We ran HSE06 hybrid DFT on a (110) thin film of Sr3Zn2Sn4 (~9 Å thick, indexed on the ordered crystal's axes, outermost Sn replaced by Pb) and found that its theoretical band gap is 0.0 eV.
We ran DFT (PBEsol) on Mg2MnGaN4 [Pmn21, No. 31] (remark: without LO-TO splitting) and found that its highest zone-center phonon frequency is 768 cm-1.
We ran r2SCAN meta-GGA on Al_Ga (site 1 of 3) in Y2AuZn3Ga4 [C222, No. 21] (sublattice concentration 1/12) and found that its lattice constant a is 5.853 Å, its lattice constant b is 5.858 Å, its lattice constant c is 10.68 Å, its mean distance from the doped site to its 4 nearest neighbours is 2.539 Å and its change in volume per atom is -0.022 %.
When barium holmium tantalate (Ba2HoTaO6) [Fm-3m, No. 225] is calculated with HSE06 hybrid DFT, the theoretical widest gap near the Fermi level is 5.004 eV, the theoretical gap between filled and empty levels is 5.004 eV and the largest spin moment on one atom is 3.936 μB.